Computed values

formula, symmetry, system, functional, remark, result, measured
W2MoTe6, -, ultrathin sheet, MACE-MPA-0+D3(BJ) (machine-learned potential), doubtful: the cell and its end members may not have kept one structure, energy of mixing from MoTe2 and WTe2 as such sheets 5.038 meV/atom, -
Ga2Al2NAs3, Cm, -, DFT (PBE), -, volume 19.7 Å³/atom, -
Ga3P2As, I-4m2, "(100) surface, 7.8 Å film", MS2, -, electron affinity 4.15 eV, -
Re2TaTi, #225, "point defect Ti(Ta) (q = 0), calculated in a cell of 32 atoms", revTPSS, -, density of states within about 0.4 eV of the Fermi level 0.568 states/eV per atom, -
WSTe, #187, -1.2% biaxial strain in the (0001) plane, HSE06 hybrid DFT, -, calculated widest gap near the Fermi level 0.207 eV; calculated gap between filled and empty levels 0.207 eV, -
ordered Mg0.25Cd0.5Zn0.25S, #156, -, HSE06 hybrid DFT, -, calculated widest gap near the Fermi level 2.635 eV; calculated gap between filled and empty levels 2.635 eV, -
CuAu-ordered GaP0.5As0.5, #115, "point defect v(P) (q = 0), calculated in a cell of 32 atoms", DFT-LDA, -, calculated widest gap near the Fermi level 0.398 eV; calculated gap between filled and empty levels 0.000 eV, "undoped GaP0.5As0.5 (alloy, F-43m): band gap 2.05 eV"
MoHfAs4, #8, "(010)-oriented surface, t_film = 10.1 Å", DFT (PBEsol), -, work function 4.50 eV, -
Ti2CN, #123, "point defect Zr(Ti) (next to 4 C and 2 N), 1 of 16 replaced", DFT (PBE), -, lattice constant a 3.055 Å; lattice constant c 4.309 Å; mean distance from the doped site to its 6 nearest neighbours 2.216 Å; change in volume per atom 1.983 %, -
WAs2, C2/m, "(110) surface, 9.3 Å film", PET-MAD-S 1.6 (machine-learned potential), -, surface energy 1.22 J/m2, -
InYN2, #123, "(110)-oriented surface, t_film = 7.2 Å", DFT (PBE), -, work function 3.79 eV, -
ZrSiO4, F-43m, -, HSE06@PBE, -, calculated widest gap near the Fermi level 6.449 eV; calculated gap between filled and empty levels 6.449 eV, ZrSiO4 (phase not stated): band gap 6.5 eV
ordered Sn0.5Si0.25Ge0.25O2, #6, -, DFT (PBE), -, volume 10.7 Å³/atom, -
MnSb4, #12, "(110)-oriented surface, t_film = 11.8 Å", DFT (PBE), -, density of states within about 0.2 eV of the Fermi level 0.539 states/eV per atom; spin polarisation near the Fermi level 0.03 %; largest spin moment on one atom 3.415 μB, -
Sc, #225, "(111)-oriented surface, t_film = 5.4 Å", PET-MAD-S 1.6 (machine-learned potential), -, surface energy 1.29 J/m2, -
YKC4, #12, "point defect Hf(Y), 1 of 6 replaced", DFT (PBE), -, lattice constant a 8.139 Å; lattice constant b 3.803 Å; lattice constant c 7.660 Å; mean distance from the doped site to its 6 nearest neighbours 2.329 Å; change in volume per atom -3.463 %, -
AuIn2Sb2, P-1, "neutral Sb-on-Au antisite, 30-atom cell, from the pure elements", rSCAN, doubtful: it includes the strain energy of another functional's geometry, formation energy 1.29 eV, -
BN, #187, "point defect O(N) (site 1 of 2), 1 of 24 replaced", r2SCAN+rVV10, -, substitution energy 1.63 eV, -
MoWTa, #42, "(100)-oriented surface, t_film = 7.9 Å", DFT (PBEsol), -, mean distance to the nearest neighbour 2.605 Å; distance between the film's outermost nuclei 6.350 Å; shortest distance between two atoms 2.535 Å, -
SbVSe4, #74, "(110)-oriented surface, t_film = 7.7 Å", DFT (PBEsol), doubtful, density of states within about 0.2 eV of the Fermi level 0.408 states/eV per atom, -
NbNiO4, #13, "(001)-oriented surface, t_film = 7.5 Å", r2SCAN meta-GGA, -, magnetic moment 0.17 μB/atom, -
AgW2, #69, "(001)-oriented surface, t_film = 20.8 Å", r2SCAN meta-GGA, -, density of states within about 0.2 eV of the Fermi level 0.720 states/eV per atom, -
WNbSSe3, #25, "point defect W(Nb) (q = 0) (next to 6 Se), calculated in a cell of 24 atoms", r2SCAN+rVV10, -, density of states within about 0.4 eV of the Fermi level 0.335 states/eV per atom, -
ordered Ge0.75Si0.25O2, #65, "point defect N(O) (site 3 of 3), 1 of 16 replaced", r2SCAN meta-GGA, -, lattice constant a 6.173 Å; lattice constant b 6.189 Å; lattice constant c 5.670 Å; mean distance from the doped site to its 3 nearest neighbours 1.884 Å; change in volume per atom 0.979 %, -